Calculated properties

gas-phase dissociative ionization e⁻ + HfBr(NMe2) → HfBr⁺ + NMe2 + 2 e⁻ by ωB97M-V//ωB97X-D3(BJ) (remark: not checked against measurements; the spin-orbit correction may lower a closed shell slightly too much; spin-contaminated) → E_th (thermochemical, 0 K) 10.99 eV
dipolar dissociation (DD) channel e⁻ + AlCl₂(AsH₃) → Cl⁻ + [AlCl(AsH₃)]⁺ + e⁻ (gas phase) by B2GP-PLYP-D3(BJ)//ωB97X-D3(BJ) (remark: not checked against measurements) → E_th (thermochemical, 0 K) 7.40 eV
gas-phase dissociative electron attachment e⁻ + EtOH → CH3CHOH + H⁻, parent molecule: ethanol by PBE0-D3(BJ)//ωB97X-D3(BJ) (remark: not checked against measurements) → E_th (thermochemical, 0 K) 3.23 eV
gas-phase dissociative electron attachment e⁻ + Ni(EtCp)(OH) → Ni(OH)⁻ + EtCp by PBE0-D3(BJ)//ωB97X-D3(BJ) (remark: not checked against measurements; a ground state's spin is unsure) → E_th (thermochemical, 0 K) 2.35 eV
gas-phase DEA reaction MoHCl₄ + e⁻ → MoCl₄ + H⁻ by PBE0-D3(BJ)//ωB97X-D3(BJ) (remark: not checked against measurements) → E_th (thermochemical, 0 K) 0.65 eV
the gas-phase dissociative ionization e⁻ + Mo(CO)2(PF3) → Mo(CO)2 + PF3⁺ + 2 e⁻ by PBE0-D3(BJ)//ωB97X-D3(BJ) (remark: not checked against measurements; a ground state's spin is unsure) → E_th (thermochemical, 0 K) 13.67 eV
gas-phase ion-pair process e⁻ + SiCl₃(O₂CH) → SiCl₃⁺ + O₂CH⁻ + e⁻ by ωB97M-V//ωB97X-D3(BJ) (remark: not checked against measurements) → E_th (thermochemical, 0 K) 9.37 eV
gas-phase dissociative electron attachment e⁻ + TiCl3(StBu) → TiCl3 + StBu⁻ by ωB97M-V//ωB97X-D3(BJ) (remark: not checked against measurements; far from the other functionals) → E_th (thermochemical, 0 K) 0.45 eV
the gas-phase dissociative ionization e⁻ + SiH2(OiPr) → SiH2⁺ + OiPr + 2 e⁻ by PBE0-D3(BJ)//ωB97X-D3(BJ) (remark: not checked against measurements) → E_th (thermochemical, 0 K) 12.74 eV
electron-attachment-induced fragmentation of vapor-phase MoCl₂I into MoCl₂⁻ and neutral I by ωB97M-V//ωB97X-D3(BJ) (remark: not checked against measurements) → E_th (thermochemical, 0 K) 0.14 eV
reaction RhOF(g) + e⁻ → RhF⁺(g) + O(g) + 2e⁻ by ωB97M-V//ωB97X-D3(BJ) (remark: not checked against measurements) → E_th (thermochemical, 0 K) 13.10 eV
the gas-phase dissociative ionization e⁻ + ZnEt2(NH3) → ZnEt(NH3)⁺ + C2H5 + 2 e⁻ by PBE0-D3(BJ)//ωB97X-D3(BJ) (remark: not checked against measurements) → E_th (thermochemical, 0 K) 7.68 eV
appearance of H⁺ from gaseous SiH(OH)₂ under electron impact (co-products: Si(OH)₂ + 2 e⁻) by PBE0-D3(BJ)//ωB97X-D3(BJ) (remark: not checked against measurements) → E_th (thermochemical, 0 K) 15.43 eV
gas-phase dissociative ionization e⁻ + Ru(CO)4(NCMe) → Ru(CO)4 + MeCN⁺ + 2 e⁻, NCMe: acetonitrile by B2GP-PLYP-D3(BJ)//ωB97X-D3(BJ) (remark: not checked against measurements) → E_th (thermochemical, 0 K) 12.99 eV
reaction SiCl₂(NCO)(g) + e⁻ → SiCl(NCO)⁺(g) + Cl(g) + 2e⁻ by ωB97M-V//ωB97X-D3(BJ) (remark: not checked against measurements) → E_th (thermochemical, 0 K) 12.11 eV
dipolar dissociation (DD) channel e⁻ + CH₂FCHF → F⁻ + [C₂H₃F]⁺ + e⁻ (gas phase), parent molecule: 1,2-difluoroethyl radical by PBE0-D3(BJ)//ωB97X-D3(BJ) (remark: not checked against measurements) → E_th (thermochemical, 0 K) 8.92 eV